CH3CH2I* → CH3CHI* + H* on Rh(111) precovered with 3.0 CH2CHCH2/nm², lateral cell area: 1.01 nm² by harmonic transition-state theory on r2SCAN+rVV10//rev-vdW-DF2 (remark: the same calculation in rev-vdW-DF2 missed its lab check on clean surfaces' barriers; the barrier may be too high, as the path starts above the reactants' lowest state; any barrier to entering the layer is left out; the slab's lower magnetic state isn't used) => log10 of the reaction probability per collision from the gas (300 °C, if the layer doesn't block it) -0.9
monoclinic zirconia, interstitial Pt diffusion, path: the lowest for long-range travel along one line, charge +2 by DFT-r2SCAN (remark: a rival form or path lies close; not checked against measurements) => migration volume (positive if pressure raises the barrier) 5.9 Å³, slope of the migration barrier with tensile biaxial strain in the (001) plane -19 meV/%, slope of the migration barrier with tensile strain under uniaxial stress along [100] 116 meV/%
a-SiO2 with 4.1 surface OH sites per nm², band of the bend of OH bonded to Si (mixed with the Si-O stretch of OH bonded to Si; the lower in wavenumber of 2 such; one mode per cell) at the reacting site after the step O-H* + SiMe3(NMe2) → O-SiMe2(NMe2)* + CH4, A_cell = 1.5 nm² by r2SCAN+rVV10 (remark: one small patch, and a learned potential made the glass; noisy force constants; the product may have lower forms) => share of the named motion in the band 51 %
monoclinic hafnium oxide, nearest-neighbor W_{Hf}–Si_{Hf} pair, μ_tot(q = -1) = 1 μB, μ_tot(q = -2) = 2 μB, q = -2 in a metastable atomic configuration by DFT-r2SCAN (remark: may be a broken-symmetry spin state; such values missed their lab check) => relaxation energy (charge -1, from the geometry of charge -2) 1.02 eV, Huang Rhys factor (charge -1, from the geometry of charge -2) 19, effective phonon energy (charge -1, along the -1/-2 configuration coordinate) 46 meV, relaxation energy (charge -2, from the geometry of charge -1) 0.78 eV, Huang Rhys factor (charge -2, from the geometry of charge -1) 16, effective phonon energy (charge -2, along the -1/-2 configuration coordinate) 40 meV
4H-silicon carbide, nearest-neighbor O_{i}–Mg_{Si} pair, 4H polytype, charge +1, spin 1/2, on the quasi-cubic site of Si, about C1 symmetry, nucleus: Si with 4 C at 1.86 to 1.90 Å, 1.87 Å from the atom with the most spin by r2SCAN on HSE06 geometries (remark: the isotropic part lacks core polarization) => isotropic ²⁹Si hyperfine coupling a 26.4 MHz, axial ²⁹Si hyperfine coupling b (A∥ = a + 2b) 0.51 MHz
In-Zn-O in the amorphous phase (In:Zn at. ratio 5:1), O atom (bonded to 3 In at 2.10 to 2.12 Å), sample 6, generated by quenching, no defect introduced by LAK on r2SCAN geometries (remark: such values missed their lab check; a learned potential made the glass) => quadrupole coupling C_Q of ¹⁷O 4.44 MHz
a-InGaZnO (In:Ga:Zn = 2:3:1), O atom (bonded to 2 In, 1 Ga and 1 Zn at 1.90 to 2.47 Å), sample 8, generated by quenching, no defect introduced by r2SCAN with semicore states (remark: such values missed their lab check; a learned potential made the glass) => quadrupole coupling C_Q of ¹⁷O -3.09 MHz
a-InGaZnO4 with 6.9 surface OH sites per nm², band of the skeletal bend at C bonded to three C and N (mixed with the rock of CH3 bonded to C; the highest in wavenumber of 3 such; one mode per cell) at the reacting site before the step O-SiH2(NHtBu)* + H2O → O-SiH2(OH)* + tBuNH2 (earlier: SiH2(NHtBu)2 binds at O-H and loses NHtBu as tBuNH2), A_cell = 1.2 nm² by DFT-PBEsol (remark: not checked against measurements; one small patch, and a learned potential made the glass) => infrared intensity (per cell, field normal to the surface) 0.0 km/mol
O interstitial close to the Ge(001)/HfO2 interface, 0.5 Å into the Ge from interface 1, the upper (001) face of Ge against HfO2, bonded to 2 Ge at charge +2, bonded to 1 Ge + 1 Hf at charge -2, Fermi level at the VBM of Ge, against O2 molecules by DFT-HSE06 (remark: one site in one model; includes a wider rearrangement of the stack; not converged with the cell's size; not checked against measurements) => formation energy (charge +1) -3.02 eV, formation energy (charge 0) -3.05 eV
amorphous In-Ga-Zn oxide (In:Ga:Zn = 1:3:2), O atom (bonded to 1 In, 1 Ga and 2 Zn at 1.86 to 2.24 Å), defect-free, quenched sample 6 by LAK on r2SCAN geometries (remark: such values missed their lab check; a learned potential made the glass) => quadrupole coupling C_Q of ¹⁷O 2.19 MHz
inward-diffusion transition state of S at the ferromagnetic Co(0001) surface, 2.1 S atoms/nm², between the most stable surface site and the most stable site 2.15–4.3 Å below the surface by rev-vdW-DF2 (remark: the saddle leads to a state with a displaced host atom) => largest displacement of a host atom 3.77 Å, strain energy of the host lattice 5.41 eV
initially bare InP(110), after adsorbing 5.4 Br per nm², removal of one surface atom as InBr(g), 1.47 nm² cell by RPBE//r2SCAN+rVV10 (remark: not checked against measurements; a rebuilt layer, which a real surface needn't reach; an upper bound) => removal energy (at the easiest site found, with any ligands taken from the surface) 1.19 eV
atomic H adsorbed on Al-terminated θ-CuAl2(001) precovered with 16.4 H per nm², lateral cell area: 1.83 nm² by optB88-vdW//rev-vdW-DF2 (remark: the same calculation in rev-vdW-DF2 missed its lab check on clean surfaces; the surface itself rearranges; may include a further rebuilding of the surface; the clean surface's cell may differ in width) => change in adsorption energy from the clean surface (positive if weaker) 0.02 eV
SiH(CH3)3 + SiH3N(CH3)2 → SiH(CH3)2(N(CH3)2) + SiH3CH3 (ligand exchange, gas phase) by PBE0-D3(BJ)//ωB97X-D3(BJ) (remark: not checked against measurements) => reaction enthalpy at 298 K -6.0 kJ/mol
hydroxylated tetragonal SrTiO3(001), SrO-terminated, with 3.3 OH bridging two Sr and 3.3 lattice OH per nm², etch step *Ti + *OH + HF(g) + NH3(g) → *Ti-F + H2O(g) + NH3(g) (HF turning OH into H2O, with NH3 as the proton's relay, with its F going to Ti), A = 1.21 nm² per surface cell by HSE06-D3(BJ)//r2SCAN+rVV10 (remark: not checked against measurements; a better way to the gas may need less; a higher saddle may lie on the way; the saddle covers only a later part of the step; the surface is metastable, as it has a lower form) => overall barrier (largest rise from any state to a later one, desorption included) 2.54 eV
Lu-doped antipolar orthorhombic Pbca Hf0.5Zr0.5O2 with 6.25% Lu on the cation sites and 1.56% charge-compensating O vacancies on the O sites, film constrained in plane to the (111) net of the polar phase, biaxially strained by 0%, own lowest-energy orientation, alloy modeled by one Hf15Zr15Lu2O63 SQS by r2SCAN+rVV10 => effective coordination number of Lu 6.4, mean bond length of Lu 2.218 Å, effective coordination number of Hf 6.8, mean bond length of Hf 2.134 Å, effective coordination number of Zr 6.7, mean bond length of Zr 2.146 Å